Computed values

amorphous SiO2 with 4.1 OH per nm², reaction O-H* + (O)2BCl* → (O)3B* + HCl (later ligand exchange; following O-H* + BCl3 → O-BCl2* + HCl and then O-H* + O-BCl2* → (O)2BCl* + HCl; the grafted B is bonded to two O of the surface), 1.45 nm² cell / rev-vdW-DF2//r²SCAN+rVV10 (remark: not checked against measurements; may be largely strain; one patch of a glass that a learned potential made) / reaction energy with products at infinite separation: 1.46 eV / reaction energy, final state = products on the surface before desorption: 1.21 eV / E_des (product): 0.24 eV
isolated system of one neutral carbon atom and one neutral krypton atom, lowest-energy spin-unrestricted solution found / scalar-relativistic ωB97M-V (remark: unlike r2SCAN's) / number of spin-up minus spin-down electrons with the atoms 0.3 Å apart: 0.00 / number of spin-up minus spin-down electrons with the atoms 0.4 Å apart: 2 / number of spin-up minus spin-down electrons with the atoms 0.45 Å apart: 0.00 / number of spin-up minus spin-down electrons with the atoms 0.5 Å apart: 0.00
substrate-free HfO2 film 4 cation layers thick, cut parallel to the (001) plane of the non-polar Pbcn crystal, Miller indices referred to a 4.9 × 5.7 × 5.2 Å cell, clean surface / one-shot HSE06 on r²SCAN+rVV10 orbitals and geometries (remark: not checked against measurements) / specific surface energy (mean of both faces): 1.64 J/m² / excess energy over the monoclinic bulk crystal (space group P21/c): 780.5 meV per cation / polymorph energy of the bulk from which the slab was cut, measured from the monoclinic (P21/c) bulk: 65.4 meV per cation
oxygen vacancy occupied by one hydrogen atom in amorphous InGaZnO4 (quench rate 270 K/ps), H attached to Ga (1.61 Å) and a second Ga (1.75 Å), 2.67 Å from the closest O, charge state q = +1 / r²SCAN (remark: a learned potential made the glass; this method's wavenumbers just missed their lab check) / highest harmonic vibrational frequency of H: 1818 1/cm / QB(H): -0.44 e
germanium–hydrogen bond hydrolysis in GeH3-H by liquid water, 3 additional explicit water molecules, pure water, direct pathway without an adduct / PBE0-D3(BJ)/SMD//B3LYP-D4 (remark: this method missed its lab check; ωB97M-V's barriers for Ge and SiGe are far above those from measured etch rates) / effective activation Gibbs energy at 25 °C (maximum rise above the lowest preceding minimum, reactants included): 175.0 kJ/mol / log₁₀(k_TST/s⁻¹) per bond (pure H₂O, 25 °C): -17.9
aqueous cleavage of the Si-O bond of Si(OSi(OH)3)2(OH)-OSi(OH)3 (a cluster model of SiO2) by OH⁻, 1 M etchant, 3 more waters treated explicitly, associative channel / LC-ωPBE-D3(BJ)/SMD//B3LYP-D4 (remark: this method missed its lab check) / effective activation Gibbs energy at 25 °C (maximum rise above the lowest preceding minimum, reactants included): 69.0 kJ/mol / common logarithm of the transition-state theory (TST) rate per bond per second in 1 molar etchant at 25 °C: 0.7
gas-phase ion-pair formation e⁻ + SiCl2(OiPr) → SiCl2⁻ + OiPr⁺ (rearranged) + e⁻ / PBE0-D3(BJ)//ωB97X-D3(BJ) (remark: not checked against measurements) / thermochemical threshold at 0 K: 7.46 eV
B20 CoSi (P213), Nb on Co's site / r²SCAN (remark: not checked against measurements) / V_rel: 14.7 Å^3 / local moment of the impurity atom: 0.7 Bohr magnetons / defect-induced magnetic moment change ΔM: 4.5 Bohr magnetons / slope of the defect formation energy versus biaxial strain in the (001) plane (tensile positive): -279 meV/% / strain derivative of the defect formation energy under uniaxial tension along [100]: -101 meV/%
bare Ru(0001) surface, benzaldehyde adsorbed, in-plane cell area 1.01 nm², pressure of the gas 10 Pa / transition-state theory on r²SCAN+rVV10 / log10 of the equilibrium fractional coverage by the intact molecule at 250 °C, ignoring reactions: 0.0
amorphous 2:2:1 indium-gallium-zinc oxide, O atom (bonded to 2 In and 1 Ga; 3.46 Å from the defect) at interstitial H (charge -1; as H on metal; nearest metals Ga at 1.6 Å, In at 1.9 Å, Ga at 2.7 Å, Zn at 3.1 Å and Ga at 3.2 Å) / r²SCAN (remark: such values missed their lab check; a learned potential made the glass; usually not the lowest form at this charge) / nuclear quadrupole coupling constant C_Q of ¹⁷O: 4.82 MHz / quadrupole asymmetry parameter η: 0.36
atomic H on the stepped Ir(211) surface, most favorable site, 1.4 H atoms nm⁻² / rev-vdW-DF2 (remark: this method missed its lab check on pure metals) / dissociative adsorption energy of gaseous H2 per H atom (negative for exothermic adsorption): -0.76 eV
HfSiO4 (hafnium silicate) (No. 141), chlorine incorporated on the oxygen sublattice / DD-RSH-CAM (remark: this method missed its lab check) / highest thermodynamically stable charge state: 1 e / lowest stable charge state q: -1 e
MoSi2 (I4/mmm), free-standing 0.95 nm diameter [110] nanowire, 24 atoms per repeat, as Mo8Si16, 300 K, current along the wire / r²SCAN (remark: not checked against measurements; partly reconstructed from the ideal cut; magnetic here, unlike the bulk, perhaps spuriously; functionals differ widely on its moments; another spin state competes; the k-mesh may miscount a channel) / ballistic electrical conductance for a chemical potential shift of -0.2 eV: 2.46 G₀ / ballistic electrical conductance for a chemical potential shift of -0.1 eV: 3.25 G₀ / ballistic electrical conductance for a chemical potential shift of +0.1 eV: 4.16 G₀ / ballistic electrical conductance for a chemical potential shift of +0.2 eV: 3.57 G₀
amorphous 3:1:2 indium-gallium-zinc oxide, hydroxyl's O at an O vacancy holding two H (charge +2) / LAK ΔSCF on r²SCAN geometries (remark: a learned potential made the glass; some sites include a lasting rearrangement of the glass) / O 1s binding energy shift scatter (1σ, 5 sites): 0.39 eV
conversion of adsorbed CH2NC and adsorbed oxygen into adsorbed CHNC and adsorbed OH on Ni(111) / harmonic transition-state theory on RPBE//rev-vdW-DF2 / log10 of the forward rate coefficient in s⁻¹ per surface site at 200 °C, for unit coverages of the reactants: -6.2 / log10 of the forward rate coefficient in s⁻¹ per surface site at 300 °C, for unit coverages of the reactants: -3.0 / log10 of the forward rate coefficient in s⁻¹ per surface site at 400 °C, for unit coverages of the reactants: -0.8 / log10 of the backward rate constant in site⁻¹ s⁻¹ at 300 °C and unit coverages: 4.4
reaction MoO(PhEt)* → MoO* + PhEt* on Mo(110), PhEt: ethylbenzene / RPBE//rev-vdW-DF2 (remark: this method puts whole depositions too far uphill) / energy change of the surface reaction, each species adsorbed on its own: 0.15 eV